| formula | system | theory | remark | result |
|---|---|---|---|---|
| bare W(110) | MoO2Cl2 adsorbed on a full inhibitor layer of acetic acid (bound by AcOH → C2H3O2* + ½ H2; 7.4 per nm²), less one molecule per cell,, 1.48 nm² cell, gas at 10 Pa | transition-state theory on optB88-vdW//r2SCAN+rVV10 | not checked against measurements; the inhibitors move aside, over an unknown barrier; with estimated vibrations | base-10 logarithm of the equilibrium fractional coverage of the intact adsorbate at 400 °C, without reactions -5.9 |
| bare molybdenum(110) | MoO2Br2 adsorbed on a full inhibitor layer of acetylacetone (enol) (bound by Hacac → C5H7O2* + ½ H2; 3.3 per nm²), less one molecule per cell,, surface cell area 1.54 nm², p = 10 Pa | transition-state theory on r2SCAN+rVV10 | not checked against measurements; with estimated vibrations | base-10 logarithm of the equilibrium fractional coverage of the intact adsorbate at 400 °C, without reactions 0.0 |
| amorphous Si3N4 with 4.3 NH2 and 4.3 NH per nm² | tricarbonyl(trimethylenemethane)ruthenium adsorbed on a full inhibitor layer of 2,2,6,6-tetramethyl-3,5-heptanedione (enol) (bound by Hthd + NH2* → C11H19O2* + NH3; 1.7 per nm²), 1.16 nm² cell, gas at 10 Pa | transition-state theory on optB88-vdW//r2SCAN+rVV10 | not checked against measurements; one patch of a glass that a learned potential made; the slab has a lower form; with estimated vibrations | base-10 logarithm of the equilibrium fractional coverage of the intact adsorbate at 250 °C, without reactions -7.9 |
| hydroxylated m-ZrO2(-111) with 4.5 bridging OH/nm² | (cyclopentadienyl)tris(dimethylamido)hafnium adsorbed, surface cell area 1.33 nm², p = 10 Pa | transition-state theory on r2SCAN+rVV10 | not checked against measurements; a lower, reacted state exists; includes a rearrangement of the surface | base-10 logarithm of the equilibrium fractional coverage of the intact adsorbate at 250 °C, without reactions -7.1 |
| methylated amorphous SiO2 (a model of SiOCH), with 2.8 Si-CH3 and 1.4 OH per nm² | TiI4 adsorbed, 1.45 nm² cell, gas at 10 Pa | transition-state theory on optB88-vdW//r2SCAN+rVV10 | not checked against measurements; one patch of a glass that a learned potential made; the slab may have a lower form | base-10 logarithm of the equilibrium fractional coverage of the intact adsorbate at 250 °C, without reactions -6.8 |
| bare Cu(110) | HfCl4 adsorbed, 1.08 nm² cell, gas at 10 Pa | transition-state theory on optB88-vdW//r2SCAN+rVV10 | not checked against measurements | base-10 logarithm of the equilibrium fractional coverage of the intact adsorbate at 250 °C, without reactions 0.0 |
| amorphous Al2O3 with 7.2 OH per nm² | methoxytrimethylsilane adsorbed, 1.11 nm² cell, gas at 10 Pa | transition-state theory on HSE06-D3(BJ)//r2SCAN+rVV10 | not checked against measurements; one patch of a glass that a learned potential made; the slab has a lower form | base-10 logarithm of the equilibrium fractional coverage of the intact adsorbate at 250 °C, without reactions -4.6 |
| bare ruthenium(0001) | bis(ethylcyclopentadienyl)ruthenium adsorbed on a full inhibitor layer of butanoic acid (bound by nPrCOOH → C4H7O2* + ½ H2; 6.3 per nm²), less one molecule per cell,, surface cell area 1.57 nm², p = 10 Pa | transition-state theory on rev-vdW-DF2//r2SCAN+rVV10 | not checked against measurements; with estimated vibrations | base-10 logarithm of the equilibrium fractional coverage of the intact adsorbate at 250 °C, without reactions -11.0 |
| bare platinum(111) | MoO2Cl2 adsorbed, surface cell area 1.07 nm², p = 10 Pa | transition-state theory on r2SCAN+rVV10 | its electronic state is in doubt; the adsorbed molecule has a nearly broken bond | base-10 logarithm of the equilibrium fractional coverage of the intact adsorbate at 250 °C, without reactions 0.0 |
| clean C54-TiSi2(001) | (dimethylamino)trimethylsilane adsorbed, surface cell area 1.57 nm², p = 10 Pa | transition-state theory on rev-vdW-DF2//r2SCAN+rVV10 | not checked against measurements; includes a rearrangement of the surface; the slab has a lower form | base-10 logarithm of the equilibrium fractional coverage of the intact adsorbate at 250 °C, without reactions -6.2 |
| a-HfO2 with an OH site density of 6.7 sites/nm² | (cyclopentadienyl)tris(dimethylamido)hafnium adsorbed on a full inhibitor layer of methanethiol (bound by MeSH + OH* → CH3S* + H2O; 3.3 per nm²), surface cell area 1.19 nm², p = 10 Pa | transition-state theory on ωB97M-V//r2SCAN+rVV10 | not checked against measurements; one patch of a glass that a learned potential made; with estimated vibrations | base-10 logarithm of the equilibrium fractional coverage of the intact adsorbate at 250 °C, without reactions -4.9 |
| a-TiO2 with an OH site density of 4.1 sites/nm² | H2 adsorbed on a full inhibitor layer of acetic acid (bound by AcOH + OH* → C2H3O2* + H2O; 4.1 per nm²), surface cell area 1.46 nm², p = 10 Pa | transition-state theory on rev-vdW-DF2//r2SCAN+rVV10 | r2SCAN+rVV10 missed its lab check on layers' densities and losses; one patch of a glass that a learned potential made | base-10 logarithm of the equilibrium fractional coverage of the intact adsorbate at 250 °C, without reactions -7.8 |
| disordered RuO2 layer on Ru(0001), with 3.8 OH per nm² (a model of ruthenium's native oxide) | tricarbonyl(trimethylenemethane)ruthenium adsorbed on a full inhibitor layer of bis(dimethylamino)dimethylsilane (bound by SiMe2(NMe2)2 + H* → SiC4H12N* + C2H7N; 1.9 per nm²), 1.57 nm² cell, gas at 10 Pa | transition-state theory on r2SCAN+rVV10 | not checked against measurements; one patch of a glass that a learned potential made; with estimated vibrations | base-10 logarithm of the equilibrium fractional coverage of the intact adsorbate at 250 °C, without reactions -8.1 |
| Cu2O(100) with 5.6 bridging OH per nm² (a model of copper's native oxide) | MoCl5 adsorbed on a full inhibitor layer of (dimethylamino)trimethylsilane (bound by SiMe3(NMe2) + H* → SiC3H9* + C2H7N; 2.8 per nm²), 1.43 nm² cell, gas at 10 Pa | transition-state theory on rev-vdW-DF2//r2SCAN+rVV10 | not checked against measurements; its electronic state is in doubt; the adsorbed precursor is ionized, so this holds only at about one per cell; with estimated vibrations | base-10 logarithm of the equilibrium fractional coverage of the intact adsorbate at 400 °C, without reactions -7.6 |
| pristine Ge(100) with tilted dimers in a p(2×2) arrangement | SiCl4 adsorbed, surface cell area 1.28 nm², p = 10 Pa | transition-state theory on rev-vdW-DF2//r2SCAN+rVV10 | this method missed its lab check on desorption | base-10 logarithm of the equilibrium fractional coverage of the intact adsorbate at 250 °C, without reactions -8.7 |
| bare TiN(100) | tetrakis(dimethylamido)hafnium adsorbed on a full inhibitor layer of ethanol (bound by EtOH → C2H5O* + ½ H2; 6.7 per nm²), 1.78 nm² cell, gas at 10 Pa | transition-state theory on rev-vdW-DF2//r2SCAN+rVV10 | not checked against measurements; with estimated vibrations | base-10 logarithm of the equilibrium fractional coverage of the intact adsorbate at 250 °C, without reactions -11.3 |
| amorphous Si2N2O surface terminated with 1.7 NH2, 3.4 OH and 3.4 NH groups per nm² | HfCl4 adsorbed on a full inhibitor layer of (dimethylamino)trimethylsilane (bound by SiMe3(NMe2) + H* → SiC3H9* + C2H7N; 2.5 per nm²), surface cell area 1.18 nm², p = 10 Pa | transition-state theory on HSE06-D3(BJ)//r2SCAN+rVV10 | not checked against measurements; one patch of a glass that a learned potential made; the slab has a lower form; with estimated vibrations | base-10 logarithm of the equilibrium fractional coverage of the intact adsorbate at 250 °C, without reactions -8.3 |
| a-Ta2O5 with an OH site density of 4.7 sites/nm² | bis(ethylcyclopentadienyl)ruthenium adsorbed on a full inhibitor layer of ethanol (bound by EtOH + OH* → C2H5O* + H2O; 4.7 per nm²), less one molecule per cell,, surface cell area 1.27 nm², p = 10 Pa | transition-state theory on ωB97M-V//r2SCAN+rVV10 | not checked against measurements; one patch of a glass that a learned potential made; the slab has a lower form; with estimated vibrations | base-10 logarithm of the equilibrium fractional coverage of the intact adsorbate at 250 °C, without reactions -5.7 |